First-principles data

Crystal  Space group  Case  Method  Remark  Result
the reaction Co(CH2CHCH2)(CO)3* → Co(CO)3* + CH2CHCH2* on Co/Si-terminated CoSi2(110)  -  -  harmonic transition-state theory on r2SCAN+rVV10//rev-vdW-DF2  the same calculation in rev-vdW-DF2 missed its lab check on barriers; the path may rise further; only an estimate, as no saddle converged; further bonds break past the saddle  log10 of the reverse rate coefficient in s⁻¹ per surface site at 300 °C, for unit coverages of the reacting species -14.1; log₁₀ of the surface reaction probability per collision from the gas phase at 300 °C -0.9
a single Nb adatom at an A step (with a square microfacet) of Ru(0001)  -  -  transition-state theory on r2SCAN+rVV10 with PBEsol's prefactor  this method missed its lab check on barriers; the slab's magnetism may be an artefact  step-down hop rate per path at 25 °C 0.0012 s⁻¹; step-down hop rate per path at 100 °C 1.4 s⁻¹; step-down hop rate per path at 250 °C 4300 s⁻¹; step-down hop rate per path at 400 °C 380000 s⁻¹
an O vacancy near the interface of Al2SiO5 on GaN(0001)  -  0.8 Å into the amorphous Al2SiO5 from interface 1, the Ga face, (0001), of GaN against Al2SiO5, total charge 0, reaction: the O vacancy + H2 → 2 H on its cations  RPBE + transition-state theory with a kT/h prefactor  one path at one site in one model; the reactants have a lower arrangement; not checked against measurements  log10 of the forward rate constant (s⁻¹) from the ZPE-corrected barrier at 125 °C 7.1; log10 of the forward rate constant (s⁻¹) from the ZPE-corrected barrier at 400 °C 9.7
a free-standing (001) film of 6 cation layers cut from polar orthorhombic (Pca21) ZrO2  -  polar axis c, 1×2 cell, with 2 × (OH⁻ added on the positive face and H⁺ added on the negative face), doped with 2 Sc for Zr and 1 O vacancy per 53 Å² cell, dopants in the outermost cation layer at the polarization's positive face  r2SCAN+rVV10  not checked against measurements; includes a lasting rearrangement of the host  layer-resolved mean bond-vector change on doping, cation layer 1 from the positive polar surface 0.73 Å; layer-resolved mean bond-vector change on doping, cation layer 2 from the positive polar surface 0.56 Å; layer-resolved mean bond-vector change on doping, cation layer 3 from the positive polar surface 0.26 Å; layer-resolved mean bond-vector change on doping, cation layer 4 from the positive polar surface 0.14 Å; layer-resolved mean bond-vector change on doping, cation layer 5 from the positive polar surface 0.08 Å; layer-resolved mean bond-vector change on doping, cation layer 6 from the positive polar surface 0.03 Å
reaction Hf(CpH)(NH2)Cl2* → Hf(CpH)(NH2)Cl* + Cl* on Hf/N-terminated HfN(100)  -  -  harmonic transition-state theory on RPBE//rev-vdW-DF2  -  log10 kf(200 °C) in s⁻¹ 10.2; log10 kf(300 °C) in s⁻¹ 10.7; log10 kf(400 °C) in s⁻¹ 11.0; log10 of the reverse rate coefficient in s⁻¹ per surface site at 300 °C, for unit coverages of the reacting species 7.3
interstitial O near the interface of SiO2 on 4H-SiC(11-20)  -  0.8 Å into the amorphous SiO2 from interface 2, bonded to 3 Si at charge +2, bonded to 2 Si at charge -2  hybrid DFT (HSE06)  one site in one model; shallow levels aren't counted; includes a wider rearrangement of the stack; involves a charge that breaks a bond of the interface's own; probably a metastable form; the defect moves or rebonds away from this site; its depth differs with its charge  stable charge state at the VBM of 4H-SiC 2 e
the aqueous cleavage of the Ge-Si bond of GeH2(SiH3)-SiH3 (a cluster model of SiGe) by OH⁻  -  6 further explicit waters, etchant at 1 mol/L, direct path with no adduct  ωB97M-V/SMD//B3LYP-D4  this method missed its lab check; the change with temperature is unreliable; ωB97M-V's barriers for Ge and SiGe are far above those from measured etch rates  maximum Gibbs energy rise from the reactants or any minimum to a later transition state at 80 °C 130.4 kJ mol⁻¹; log10 of the pseudo-first-order Eyring rate constant per bond in s⁻¹ at 80 °C and 1 mol/L etchant -6.4
missing O atom with 2 H atoms added, near the boundary of amorphous ZrO2 on amorphous Al2O3  -  0.1 Å into the amorphous Al2O3 from interface 1  HISS  one site in one model; a metastable level in HSE06; a nearby site is lower; a lower state of another sort isn't counted; the same calculation in HSE06 missed its lab check  (+2/+1) charge transition level above the VBM of amorphous ZrO2 5.06 eV
BP (F-43m) at 3.12% Sn occupancy of the B site (1.3×10²¹ Sn atoms per cm³)  -  periodic array of neutral dopants, at the undoped r2SCAN lattice, no spin-orbit coupling  HSE06 on r2SCAN geometries  not checked against measurements  free-electron-to-donor ratio n/ND 1; computed host bandgap before doping 1.961 eV
isolated slab of 6 cation layers cleaved from bulk rutile TiO2 (P42/mnm) along the (110) plane  -  2×1 cell, bare, doped with 1 Si for Ti per 38 Å² cell, dopants in the second cation layer  r2SCAN+rVV10  not checked against measurements  solution energy (taking up α-cristobalite and giving off rutile TiO2) 0.987 eV per Si; Δ(E_vac,near − E_vac,far) on doping (faces near to and far from the dopants) 0.11 eV
ZnTe  F-43m  Pd on Zn's site, in the growth that favours it most, with chemical potentials relative to the elements of -0.45 eV for Pd and -0.77 eV for Zn  r2SCAN+rVV10 with HSE06 band edges  the defect may not keep this charge in a larger cell; not checked against measurements  defect formation energy of the +2 charge state for EF at the valence band edge 1.65 eV
amorphous In-Ga-Zn-O (In:Ga:Zn = 2:1:1)  -  In atom (bonded to 5 O; to 6 O without the defect; 2.62 Å from the defect) at an O vacancy (charge 0; the missing O was bonded to 1 In and 2 Ga; nearest metals Ga at 1.1 Å, Ga at 1.7 Å, In at 2.6 Å, In at 3.0 Å and Zn at 3.3 Å)  DFT (r2SCAN)  not checked against measurements; a learned potential made the glass; with the core hole its sign may differ  initial-state In 1s binding energy relative to the average for indium in the defect-free film 0.32 eV; initial-state ΔBE(In 1s) vs. the same atom without the defect 0.24 eV
W(110), with half a layer of O in threefold hollows (2×1)  -  band of the Hf-Cl stretch of Cl bonded to Hf and W (mixed with the W-O stretch of O bonded to Hf and two W; one mode per cell) at the reacting site after the step HfCl4 → HfCl3* + Cl*, 1.1 nm² cell  rev-vdW-DF2  not checked against measurements; the product may have lower forms  IIR per cell (E ⊥ surface) 1.5 km/mol
missing aluminum atom near the interface of Al0.25Ga0.75N coherently grown on GaN(0001)  -  4.2 Å into the Al0.25Ga0.75N from interface 1, the Ga face, (0001), of GaN against Al0.25Ga0.75N, at a site bonded to 4 N, Fermi level at the VBM of GaN, against fcc Al  hybrid DFT (HSE06)  one site in one model; the defect moves or rebonds away from this site; a hybrid's energy for a metal is a doubtful reference; not checked against measurements  E_f (q = +4) 6.92 eV; E_f (q = +3) 7.01 eV; E_f (q = +2) 7.91 eV
reactant complex of the gas-phase protolysis MoCp2Cl2 + HCOOH → Mo(HCOO)Cp2Cl + HCl  -  singlet  ωB97M-V//ωB97X-D3(BJ)  not checked against measurements  ΔH(298 K) relative to separated reactants -55.1 kJ mol⁻¹
Zr(CH3O)(MeCp) adsorbed on Al-terminated D023-ZrAl3(110)  -  -  r2SCAN+rVV10//rev-vdW-DF2  the same calculation in rev-vdW-DF2 missed its lab check  E_f (vs. Zr(s), CH4(g), H2O(g), H2(g)) 3.91 eV
MgO  Fm-3m  Ti on Mg's site, charge +1, spin 1/2, about D4h symmetry, nucleus: Ti with 6 O at 2.01 to 2.09 Å, part of the defect and with the most spin  r2SCAN on HSE06 geometries  transition-metal guests' couplings missed their lab check; the orbital term is left out, and may be large; in a test radical the isotropic part was over 25% off the all-electron value  ⁴⁷Ti anisotropic hyperfine coupling b (A∥ = a + 2b) 16.4 MHz
amorphous In-Ga-Zn-O (In:Ga:Zn = 2:1:3)  -  O atom (neighbours Zn at 1.94 Å (which has 4 O), In at 2.04 Å (4 O), In at 2.10 Å (5 O); 3.88 Å from the defect) at interstitial H (charge -1; as H on metal; nearest metals Zn at 1.7 Å, In at 1.8 Å, Zn at 2.7 Å, Zn at 2.8 Å and Zn at 3.0 Å)  DFT (r2SCAN)  not checked against measurements; a learned potential made the glass; usually not the lowest form at this charge; includes a lasting rearrangement of the glass; without the cell's charged background, about 0.2 eV higher per unit of positive charge; with the core hole its sign may differ  initial-state O 1s binding energy relative to the average for oxygen in the defect-free film -0.33 eV; initial-state ΔBE(O 1s) vs. the same atom without the defect -0.37 eV
MoO2Cl* on Si-terminated Mo3Si(110) precovered with 17.7 Si*/nm²  -  1.35 nm² cell  optB88-vdW//rev-vdW-DF2  the same calculation in rev-vdW-DF2 missed its lab check on clean surfaces; the search may have missed a lower arrangement of the layer; the clean surface was searched harder than the layer  shift in adsorption energy vs. the clean surface (positive if weaker) 0.68 eV
C  #227  substitutional Se, charge +1, spin 1/2, about Cs symmetry, nucleus: Se with 4 C at 1.79 to 1.84 Å, part of the defect and with the most spin  hybrid DFT (HSE06)  the isotropic part lacks core polarization; in a test radical the isotropic part was over 25% off the all-electron value  ⁷⁷Se isotropic hyperfine constant a_iso 1547 MHz; axial part b of the ⁷⁷Se hyperfine interaction (A∥ = a_iso + 2b) 151 MHz
gaseous CrF  -  name: chromium monofluoride  binary-encounter-Bethe (BEB) theory on G0W0 levels//ωB97X-D3(BJ)  not checked against measurements  total electron-impact ionization cross section at 8 eV 0.00317 Å²; total electron-impact ionization cross section at 10 eV 0.224 Å²; total electron-impact ionization cross section at 12 eV 0.591 Å²; total electron-impact ionization cross section at 15 eV 1.29 Å²; total electron-impact ionization cross section at 20 eV 2.44 Å²; total electron-impact ionization cross section at 30 eV 3.91 Å²
reaction Sc(acac)3(g) + SiH3CH3(g) → ScSi(s) + 9/4 CH3C(O)CHCCH2(g) + 15/4 CO(g) + 19/4 H2(g) + CH4(g)  -  acac: acetylacetonate  ωB97M-V with measured sublimation enthalpies and rev-vdW-DF2's formation energy of the solid  this method missed its lab check  ΔrH(298 K) 12.63 eV
F added to a regular Si-Si bond near the interface of SiO2 on unstrained Si0.25Ge0.75(001)  -  0.7 Å into the Si0.25Ge0.75 from interface 2  DFT (r2SCAN)  one site in one model; one charge is only metastable; the passivant doesn't stay bonded at the defect; the defect moves or rebonds away from this site; the same calculation in HSE06 missed its lab check  thermodynamic charge transition level ε(+1/-1) referenced to the Si0.25Ge0.75 valence band maximum -0.10 eV; thermodynamic charge transition level ε(0/-1) referenced to the Si0.25Ge0.75 valence band maximum -0.29 eV
interstitial H in amorphous In-Ti oxide (In:Ti = 5:1)  -  155-atom sample no. 4  HSE06 + transition-state theory with r2SCAN prefactors  a learned potential made the glass; the activation energy is too high, to judge by measurements on In-Ga-Zn oxides  log10 D (cm²/s) at 100 °C, q = +1 -15.0; log10 D (cm²/s) at 200 °C, q = +1 -12.1; log10 D (cm²/s) at 300 °C, q = +1 -10.3; log10 D (cm²/s) at 400 °C, q = +1 -9.0
elementary step CH3OH(ad) → CH2OH(ad) + H(ad) on acac-modified Rh(211) (ligand density 1.7 nm⁻²)  -  1.78 nm² cell, acac: acetylacetonate  harmonic transition-state theory on RPBE//rev-vdW-DF2  the barrier may be too high, as the path starts above the reactants' lowest state  log10 kf(200 °C) in s⁻¹ 6.6; log10 kf(300 °C) in s⁻¹ 7.8; log10 kf(400 °C) in s⁻¹ 8.6; log10 of the reverse rate coefficient in s⁻¹ per surface site at 300 °C, for unit coverages of the reacting species 8.1
α-quartz SiO2  P3221  Ge on Si's site next to a vacancy of O, net spin 1 μB at charge -1 and 0 μB at charge -2  HISS  the same atoms are lower as another defect; such values missed their lab check  E(q = -1, Req of q = -2) − E(q = -1, Req of q = -1) 1.54 eV; dimensionless Huang–Rhys coupling constant S for the defect relaxing in charge state -1 from its charge -2 geometry 58; ħω_eff, charge state q = -1, along the -1/-2 configuration coordinate 22 meV; E(q = -2, Req of q = -1) − E(q = -2, Req of q = -2) 1.61 eV; dimensionless Huang–Rhys coupling constant S for the defect relaxing in charge state -2 from its charge -1 geometry 55; ħω_eff, charge state q = -2, along the -1/-2 configuration coordinate 25 meV
InSb (F-43m) with Si on 3.12% of the In sites (4.5×10²⁰ cm⁻³)  -  periodic array of neutral dopants, at the undoped r2SCAN+rVV10 lattice, no spin-orbit coupling  HSE06 on r2SCAN geometries  not checked against measurements; the Fermi level is uncertain; the sampled k-points may miss some valleys  EF − EC 1.049 eV
O vacancy in amorphous Ga–Zn–O with a cation ratio Ga:Zn of 1:1  -  162-atom sample no. 4  DD-PBE0 + transition-state theory with r2SCAN prefactors  a learned potential made the glass; not checked against measurements; corrected for the glass's own relaxation  log10 D (cm²/s) at 100 °C, q = +2 -26.7
CuAl2 intermetallic  #140  random distribution of interstitial boron, 2.9 per 100 lattice sites  DFT (PBEsol)  the interstitials may not be on their most stable site  rms displacement u_rms of atoms from their lattice sites 0.15 Å; greatest principal strain in any simulation cell with respect to the perfect crystal of equal volume, uncertain by ≤2 points 1.0 %; average interstitial–Al coordination number 5; average interstitial–Cu coordination number 3.2
monatomic chlorine adsorbed on the Si-terminated (112) facet of tetragonal-phase MoSi2 after adsorption of 14.5 fluorine atoms per square nanometer  -  1.24 nm² cell  rev-vdW-DF2  this method missed its lab check on clean surfaces; the surface itself rearranges; the layer rearranges into a higher form than its reference, and a lower one may exist; the layer has a lower arrangement that the search missed; may include a further rebuilding of the surface  surface binding energy of the adsorbate, Eb (negative if bound) -3.02 eV; shift in adsorption energy vs. the clean surface (positive if weaker) 0.76 eV
reaction Ru(dmbd)(CO)3* → Ru(CO)3* + dmbd* on Al-terminated RuAl(100) precovered with 22.3 Ru per nm²  -  1.61 nm² cell, dmbd: 2,3-dimethylbutadiene  optB88-vdW//rev-vdW-DF2  the same calculation in rev-vdW-DF2 missed its lab check on clean surfaces' barriers; the surface itself rearranges; the layer rearranges into a higher form than its reference, and a lower one may exist; the search may have missed a lower arrangement of the layer; no saddle was found on the path; it binds differently on the clean surface; the clean surface's value is doubtful  E_max(covered) − E_max(clean) along the proposed path, each referenced to the gas -3.97 eV
monoclinic ZrO2(-111) with a hydroxylated surface: terminal OH 2.3 nm⁻², bridging OH 2.3 nm⁻², H2O 2.3 nm⁻²  -  reaction O-H* + Zr(NMe2)4 → O-Zr(NMe2)3* + HNMe2 (first ligand exchange), 1.33 nm² cell  HSE06-D3(BJ)//r2SCAN+rVV10  r2SCAN+rVV10 missed its lab check on barriers; a barrierless path may exist; a lower path may exist; other bonds change too  Ea from the adsorbed state 0.03 eV; transition-state energy relative to the separated reactants -1.65 eV; Eb,rev referenced to the adsorbed products 0.20 eV